Simulation summary

| Compound | Space group | System | Method | Remark | Result | measured |
|---|---|---|---|---|---|---|
| β-Si<sub>3</sub>N<sub>4</sub> | P6<sub>3</sub>/m | (0001) surface plane, film 5.9 angstroms in thickness | PET-MAD-S 1.6 (machine-learned potential) | - | surface energy 2.89 J/m² | Si3N4 (phase not stated): mean surface energy 1.8 J/m² (clean powder) |
| hexagonal GeO<sub>2</sub> | - | - | rSCAN | doubtful | hole effective mass (harmonic mean over directions) 4.896 m0 | - |